Simulation summary

We ran DFT-PBEsol on Ge2ZrTiO6 (space group R3m) (-1.2% uniaxial strain along [0001]) and found that its mean transverse strain ε_trans is 0.248 %.

We ran DFT-PBEsol on the hafnium zirconium selenide HfZrSe₄ (space group I-4m2, no. 119) (-3% uniaxial strain along [001]) and found that its mean transverse strain ε_trans is 0.160 %.